Simulation summary

Compound & Space group & Case & Theory & Computed VBM–CBM gap [eV] \\
\hline
C$_{6}$H$_{14}$N$_{2}$Te$_{10}$ & P$\bar{1}$ & -1.6% strain applied along the [100] axis & PBEsol+D3 & 0.66 \\